{"formula": "AlN", "sg": "P63mc", "case": "basal 90° Shockley partial, Burgers vector 1/3⟨1-100⟩, line along ⟨11-20⟩, glide plane (0001), lowest core structure found, dipole array with cores 14 Å apart", "xc": "r²SCAN", "remark": "not checked against measurements", "d_min(Al-N) at the N core [Å]": 1.81, "max. Al-N bond length, N core [Å]": 1.98}